BiO9Pu2Rb3 (No. 156)
functional: HSE06
calculated E_gap: 2.10 eV

AuCl6CuTl2 (No. 139)
functional: HSE06
calculated E_gap: 0.48 eV

MnNa4Ni3O8 (No. 12)
functional: HSE06
calculated E_gap: 1.69 eV

cubic perovskite barium plutonate
functional: HSE06
calculated E_gap: 3.48 eV